Simulation summary

DFT (r2SCAN) gives the (001) surface of Fe5GaAl4 (P4/mmm) a r2SCAN molecular adsorption energy of H2O of -0.29 eV.
DFT (r2SCAN) gives stannite Cu2CdGeTe4 (001) a r2SCAN molecular adsorption energy of H2O of -0.37 eV.